First-principles data

F-terminated m-HfO₂(1̄11) (18.3 F nm⁻²), ligand transfer F* + NbCl5 → Cl* + NbFCl4, which hands Cl to a top Hf atom (originally bonded to 5 F and 3 O), periodic surface cell, 1.31 nm² in area
functional: rev-vdW-DF2//r²SCAN+rVV10
remark: not checked against measurements; the product has a lower form; the starting site has a lower form; the surface is metastable, as it has a lower form
reaction energy (from the most strongly bound state found to the separated products): 1.37 eV

α-cristobalite SiO₂(101) with 4.9 Q³ silanols/nm², Ni atom (in C3NiO3; bonded to 3 C, and to O of the surface) of the adsorbed product of the step Ni(CO)4 → Ni(CO)3* + CO, coverage 0.61 × 10¹⁴ cm⁻²
functional: HSE06 ΔSCF on r²SCAN+rVV10 geometries
remark: its lab check passed, but had no case like this; its calibration, in a metal, may not carry over; the product may have lower forms; less sure for a transition metal in a compound
core-level Ni 2p3/2 binding energy (from the vacuum level of the adsorbate-free surface, calibrated to one measured line): 860.19 eV